Computed values

## PtPb4 (#125), r2SCAN-relaxed structure
HSE06 + Boltzmann transport with a constant mean free path results
remark: the same calculation in r2SCAN missed its lab check; the mean Hall coefficient's sign depends on the scattering that is assumed
ordinary low-field Hall coefficient RH for B ∥ a at 295 K (negative for electrons): -2.50 ×10⁻¹⁰ m³/C
ordinary weak-field Hall coefficient at 295 K with the field along the c axis (negative for electron-like carriers): -4.67 ×10⁻¹⁰ m³/C
ordinary ⟨RH⟩ (295 K, B → 0, orientation average): -3.22 ×10⁻¹⁰ m³/C

## Y2B3C2 (#65), structure optimized with r2SCAN, axes chosen so that b > c > a
PBEsol + Boltzmann transport with a constant mean free path results
remark: the same calculation in r2SCAN missed its lab check; a component's sign depends on the scattering that is assumed
ordinary low-field Hall coefficient RH for B ∥ a at 295 K (negative for electrons): 0.485 ×10⁻¹⁰ m³/C
ordinary RH at 295 K (H ∥ b, low-field limit, negative if electron-like): -1.10 ×10⁻¹⁰ m³/C
ordinary weak-field Hall coefficient at 295 K with the field along the c axis (negative for electron-like carriers): 2.41 ×10⁻¹⁰ m³/C
ordinary ⟨RH⟩ (295 K, B → 0, orientation average): 0.598 ×10⁻¹⁰ m³/C

## Ti2Sn3 (#64), structure optimized with r2SCAN, axes chosen so that b > c > a
PBEsol + Boltzmann transport with a constant relaxation time results
remark: the same calculation in r2SCAN missed its lab check on Hall coefficients for a constant mean free path; the mean Hall coefficient's sign depends on the scattering that is assumed; so anisotropic that a polycrystal's value can lie far from the mean
ordinary low-field Hall coefficient RH for B ∥ a at 295 K (negative for electrons): -2.73 ×10⁻¹⁰ m³/C
ordinary RH at 295 K (H ∥ b, low-field limit, negative if electron-like): -5.02 ×10⁻¹⁰ m³/C
ordinary weak-field Hall coefficient at 295 K with the field along the c axis (negative for electron-like carriers): -12.7 ×10⁻¹⁰ m³/C
ordinary ⟨RH⟩ (295 K, B → 0, orientation average): -6.81 ×10⁻¹⁰ m³/C

## Lu2Au2In (#127), r2SCAN-relaxed structure
LAK + Boltzmann transport with a constant relaxation time results
remark: the same calculation in r2SCAN missed its lab check on Hall coefficients for a constant mean free path; so anisotropic that a polycrystal's value can lie far from the mean
ordinary low-field Hall coefficient RH for B ∥ a at 295 K (negative for electrons): 1.47 ×10⁻¹⁰ m³/C
ordinary weak-field Hall coefficient at 295 K with the field along the c axis (negative for electron-like carriers): -0.629 ×10⁻¹⁰ m³/C
ordinary ⟨RH⟩ (295 K, B → 0, orientation average): 0.768 ×10⁻¹⁰ m³/C

## zirconium dodecaboride (ZrB12) (#225), r2SCAN-relaxed structure
PBEsol + Boltzmann transport with a constant mean free path results
remark: the same calculation in r2SCAN missed its lab check
ordinary RH at 295 K (low-field limit, negative if electron-like): -2.30 ×10⁻¹⁰ m³/C

## Re2SbO6 (#15), r2SCAN-relaxed structure, b < c < a
LAK + Boltzmann transport with a constant mean free path results
remark: the same calculation in r2SCAN missed its lab check; so anisotropic that a polycrystal's value can lie far from the mean; numerically unsure, as it hardly conducts in one direction
ordinary ⟨RH⟩ (295 K, B → 0, orientation average): -6.70 ×10⁻¹⁰ m³/C

## D022 TaNi3 (#139), r2SCAN-relaxed structure
LAK + Boltzmann transport with a constant mean free path results
remark: the same calculation in r2SCAN missed its lab check
ordinary low-field Hall coefficient RH for B ∥ a at 295 K (negative for electrons): 1.83 ×10⁻¹⁰ m³/C
ordinary weak-field Hall coefficient at 295 K with the field along the c axis (negative for electron-like carriers): -0.013 ×10⁻¹⁰ m³/C
ordinary ⟨RH⟩ (295 K, B → 0, orientation average): 1.22 ×10⁻¹⁰ m³/C

## V8N (#136), r2SCAN-relaxed structure
LAK + Boltzmann transport with a constant mean free path results
remark: the same calculation in r2SCAN missed its lab check; so anisotropic that a polycrystal's value can lie far from the mean
ordinary low-field Hall coefficient RH for B ∥ a at 295 K (negative for electrons): 1.52 ×10⁻¹⁰ m³/C
ordinary weak-field Hall coefficient at 295 K with the field along the c axis (negative for electron-like carriers): 2.39 ×10⁻¹⁰ m³/C
ordinary ⟨RH⟩ (295 K, B → 0, orientation average): 1.81 ×10⁻¹⁰ m³/C

## Zr2CuSi4 (#63), at the r2SCAN equilibrium geometry, lattice constants ordered c < a < b
HSE06 + Boltzmann transport with a constant mean free path results
remark: the same calculation in r2SCAN missed its lab check; a component's sign depends on the scattering that is assumed; so anisotropic that a polycrystal's value can lie far from the mean
ordinary low-field Hall coefficient RH for B ∥ a at 295 K (negative for electrons): 8.48 ×10⁻¹⁰ m³/C
ordinary RH at 295 K (H ∥ b, low-field limit, negative if electron-like): 0.994 ×10⁻¹⁰ m³/C
ordinary weak-field Hall coefficient at 295 K with the field along the c axis (negative for electron-like carriers): 11.0 ×10⁻¹⁰ m³/C
ordinary ⟨RH⟩ (295 K, B → 0, orientation average): 6.82 ×10⁻¹⁰ m³/C

## La2InGe2 (#127), r2SCAN-relaxed structure
r²SCAN + spin-orbit coupling + Boltzmann transport with a constant relaxation time results
remark: the same calculation in r2SCAN missed its lab check on Hall coefficients for a constant mean free path; the mean Hall coefficient's sign depends on the scattering that is assumed; so anisotropic that a polycrystal's value can lie far from the mean
ordinary low-field Hall coefficient RH for B ∥ a at 295 K (negative for electrons): -3.55 ×10⁻¹⁰ m³/C
ordinary weak-field Hall coefficient at 295 K with the field along the c axis (negative for electron-like carriers): 5.28 ×10⁻¹⁰ m³/C
ordinary ⟨RH⟩ (295 K, B → 0, orientation average): -0.607 ×10⁻¹⁰ m³/C

## Zr2TlC (P63/mmc), r2SCAN structure
PBEsol + Boltzmann transport with a constant mean free path results
remark: the same calculation in r2SCAN missed its lab check; so anisotropic that a polycrystal's value can lie far from the mean
ordinary low-field Hall coefficient RH for B ∥ a at 295 K (negative for electrons): 11.4 ×10⁻¹⁰ m³/C
ordinary weak-field Hall coefficient at 295 K with the field along the c axis (negative for electron-like carriers): 5.41 ×10⁻¹⁰ m³/C
ordinary ⟨RH⟩ (295 K, B → 0, orientation average): 9.38 ×10⁻¹⁰ m³/C

## Nb7B6C3 (#65), structure optimized with r2SCAN, axes chosen so that b > c > a
HSE06 + Boltzmann transport with a constant mean free path results
remark: the same calculation in r2SCAN missed its lab check; so anisotropic that a polycrystal's value can lie far from the mean
ordinary low-field Hall coefficient RH for B ∥ a at 295 K (negative for electrons): -6.45 ×10⁻¹⁰ m³/C
ordinary RH at 295 K (H ∥ b, low-field limit, negative if electron-like): -9.94 ×10⁻¹⁰ m³/C
ordinary weak-field Hall coefficient at 295 K with the field along the c axis (negative for electron-like carriers): -3.92 ×10⁻¹⁰ m³/C
ordinary ⟨RH⟩ (295 K, B → 0, orientation average): -6.77 ×10⁻¹⁰ m³/C

## Zr5CuSn3 (#193), r2SCAN-relaxed structure
LAK + Boltzmann transport with a constant relaxation time results
remark: the same calculation in r2SCAN missed its lab check on Hall coefficients for a constant mean free path; a component's sign depends on the scattering that is assumed; may not be converged; so anisotropic that a polycrystal's value can lie far from the mean
ordinary low-field Hall coefficient RH for B ∥ a at 295 K (negative for electrons): -1.18 ×10⁻¹⁰ m³/C
ordinary weak-field Hall coefficient at 295 K with the field along the c axis (negative for electron-like carriers): 2.57 ×10⁻¹⁰ m³/C
ordinary ⟨RH⟩ (295 K, B → 0, orientation average): 0.068 ×10⁻¹⁰ m³/C

## NaCl-type yttrium monoselenide
r²SCAN + Boltzmann transport with electron-phonon scattering results
remark: this method missed its lab check on Hall coefficients for a constant mean free path; the lattice has imaginary phonons at 295 K in one or more functionals; the phonons aren't converged
ordinary RH at 295 K (low-field limit, negative if electron-like): -2.65 ×10⁻¹⁰ m³/C
phonon-limited Hall mobility μH at 295 K: 6.9 cm²/(V s)

## CsCl-type LaZn, r2SCAN-relaxed structure
r²SCAN + Boltzmann transport with a constant mean free path results
remark: this method missed its lab check; the lattice has imaginary phonons at 295 K in one or more functionals; the bands' parts of the mean Hall coefficient nearly cancel, so unequal scattering could change even its sign
ordinary RH at 295 K (low-field limit, negative if electron-like): -1.01 ×10⁻¹⁰ m³/C

## Hf2GaSb3 (#115), r2SCAN-relaxed structure
r²SCAN + Boltzmann transport with a constant relaxation time results
remark: this method missed its lab check on Hall coefficients for a constant mean free path; the mean Hall coefficient's sign depends on the scattering that is assumed; so anisotropic that a polycrystal's value can lie far from the mean
ordinary low-field Hall coefficient RH for B ∥ a at 295 K (negative for electrons): -4.48 ×10⁻¹⁰ m³/C
ordinary weak-field Hall coefficient at 295 K with the field along the c axis (negative for electron-like carriers): -0.682 ×10⁻¹⁰ m³/C
ordinary ⟨RH⟩ (295 K, B → 0, orientation average): -3.21 ×10⁻¹⁰ m³/C

## Pt2NiGe (#69), structure optimized with r2SCAN, axes chosen so that c > b > a
r²SCAN + Boltzmann transport with a constant mean free path results
remark: this method missed its lab check; the mean Hall coefficient's sign depends on the scattering that is assumed; the bands' parts of the mean Hall coefficient nearly cancel, so unequal scattering could change even its sign
ordinary low-field Hall coefficient RH for B ∥ a at 295 K (negative for electrons): 9.22 ×10⁻¹⁰ m³/C
ordinary RH at 295 K (H ∥ b, low-field limit, negative if electron-like): 3.79 ×10⁻¹⁰ m³/C
ordinary weak-field Hall coefficient at 295 K with the field along the c axis (negative for electron-like carriers): 2.52 ×10⁻¹⁰ m³/C
ordinary ⟨RH⟩ (295 K, B → 0, orientation average): 5.18 ×10⁻¹⁰ m³/C

## K4Au7Ge2 (R-3m), r2SCAN structure
r²SCAN + Boltzmann transport with a constant relaxation time results
remark: this method missed its lab check on Hall coefficients for a constant mean free path
ordinary low-field Hall coefficient RH for B ∥ a at 295 K (negative for electrons): -3.00 ×10⁻¹⁰ m³/C
ordinary weak-field Hall coefficient at 295 K with the field along the c axis (negative for electron-like carriers): -24.0 ×10⁻¹⁰ m³/C
ordinary ⟨RH⟩ (295 K, B → 0, orientation average): -10.0 ×10⁻¹⁰ m³/C

## Li3Zn2Sn4 (#194), r2SCAN-relaxed structure
PBEsol + Boltzmann transport with a constant relaxation time results
remark: the same calculation in r2SCAN missed its lab check on Hall coefficients for a constant mean free path
ordinary low-field Hall coefficient RH for B ∥ a at 295 K (negative for electrons): 15.9 ×10⁻¹⁰ m³/C
ordinary weak-field Hall coefficient at 295 K with the field along the c axis (negative for electron-like carriers): 13.8 ×10⁻¹⁰ m³/C
ordinary ⟨RH⟩ (295 K, B → 0, orientation average): 15.2 ×10⁻¹⁰ m³/C

## cubic zirconium(II) hydride, r2SCAN-relaxed structure
HSE06 + Boltzmann transport with a constant relaxation time results
remark: the same calculation in r2SCAN missed its lab check on Hall coefficients for a constant mean free path; the lattice has imaginary phonons at 295 K in one or more functionals
ordinary RH at 295 K (low-field limit, negative if electron-like): -1.20 ×10⁻¹⁰ m³/C

## L21 ScNi2Sn, r2SCAN-relaxed structure
r²SCAN + Boltzmann transport with a constant mean free path results
remark: this method missed its lab check
ordinary RH at 295 K (low-field limit, negative if electron-like): 2.02 ×10⁻¹⁰ m³/C

## Nb3Be2 (#127), r2SCAN-relaxed structure
LAK + Boltzmann transport with a constant relaxation time results
remark: the same calculation in r2SCAN missed its lab check on Hall coefficients for a constant mean free path
ordinary low-field Hall coefficient RH for B ∥ a at 295 K (negative for electrons): 1.10 ×10⁻¹⁰ m³/C
ordinary weak-field Hall coefficient at 295 K with the field along the c axis (negative for electron-like carriers): 2.45 ×10⁻¹⁰ m³/C
ordinary ⟨RH⟩ (295 K, B → 0, orientation average): 1.55 ×10⁻¹⁰ m³/C

## ZrRu3C (#221), r2SCAN-relaxed structure
PBEsol + Boltzmann transport with a constant relaxation time results
remark: the same calculation in r2SCAN missed its lab check on Hall coefficients for a constant mean free path; the mean Hall coefficient's sign depends on the scattering that is assumed
ordinary RH at 295 K (low-field limit, negative if electron-like): 2.04 ×10⁻¹⁰ m³/C

## BaIrIn2 (#63), structure optimized with r2SCAN, axes chosen so that b > c > a
LAK + Boltzmann transport with a constant relaxation time results
remark: the same calculation in r2SCAN missed its lab check on Hall coefficients for a constant mean free path; a component's sign depends on the scattering that is assumed; so anisotropic that a polycrystal's value can lie far from the mean
ordinary low-field Hall coefficient RH for B ∥ a at 295 K (negative for electrons): 1.44 ×10⁻¹⁰ m³/C
ordinary RH at 295 K (H ∥ b, low-field limit, negative if electron-like): 4.69 ×10⁻¹⁰ m³/C
ordinary weak-field Hall coefficient at 295 K with the field along the c axis (negative for electron-like carriers): 4.00 ×10⁻¹⁰ m³/C
ordinary ⟨RH⟩ (295 K, B → 0, orientation average): 3.37 ×10⁻¹⁰ m³/C